{"formula": "Cd6 Se5 Te1", "sg": "P31m, no. 157", "xc": "PBEsol", "electron band mass [m0]": 0.05}
{"formula": "InSb5Se4Te5", "sg": "Cm", "case": "sheet, 2 layers", "xc": "LDA", "remark": "doubtful", "electron band mass [m0]": 0.15}
{"formula": "ordered Rb0.5Li0.5HBr2", "sg": "I222, no. 23", "xc": "AM05", "electron band mass [m0]": 0.40}
{"formula": "Pb4SnSe2Te3", "sg": "Cm", "xc": "r2SCAN", "remark": "doubtful", "electron band mass [m0]": 0.16}